Computed values

[HSE06] wurtzite gallium nitride, substitutional Mn impurity at the Ga site paired with a vacancy on the Ga sublattice (Mn_Ga–V_Ga), charge +2, spin 5/2, about Cs symmetry, nucleus: Ga with 4 N at 1.92 to 2.00 Å, 3.17 Å from the atom with the most spin, mean of 2 alike (remark: a state with opposed spins is lower; the ground state is unsure): e²qQ/h for ⁶⁹Ga = 28.0 MHz, asymmetry parameter η = 0.23, atomic spin population (Voronoi partitioning) = 0.009 electrons, Ns↑ − Ns↓ in the atom's PAW sphere = 0.004 electrons, p-orbital spin population in the atom's PAW sphere = 0.007 electrons, d-projected spin magnetization within the atom's PAW sphere = -0.001 electrons
[PBEsol on HSE06 geometries] monoclinic gallium oxide, substitutional Pd impurity at the Ga site (Pd_Ga), charge -1, spin 1, on the Ga site with 6 O at a mean 2.00 Å, about Cs symmetry, nucleus: Ga with 6 O at 1.89 to 2.09 Å, 3.06 Å from the atom with the most spin, mean of 2 alike: e²qQ/h for ⁶⁹Ga = -6.85 MHz, atomic spin population (Voronoi partitioning) = 0.000 electrons